Computed values

| Formula | Case | Theory | Remark | Result |
|---|---|---|---|---|
| a rearranged form of amorphous Al2O3 with OH, after adsorbing 0.9 HCl per nm² | 1.11 nm² cell | r2SCAN+rVV10 | a rebuilt layer, which a real surface needn't reach; from a provisional projection; one patch of a glass that a learned potential made | back-bond strength as mean ICOHP before modification, Al–O bonds that stay intact at surface Al bonding to 1 added Cl -5.53 eV; mean ICOHP of remaining aluminum–oxygen back bonds after the modification at surface Al attached to 1 added Cl -5.55 eV |
| initially bare rutile SnO2(110), after adsorbing 7.0 HF per nm² | 1.29 nm² cell | r2SCAN+rVV10 | from a provisional projection; sensitive to the slab's thickness | back-bond strength as mean ICOHP before modification, Sn–O bonds that stay intact at surface Sn bonding to 1 added F -5.00 eV; mean ICOHP of remaining tin–oxygen back bonds after the modification at surface Sn attached to 1 added F -4.61 eV |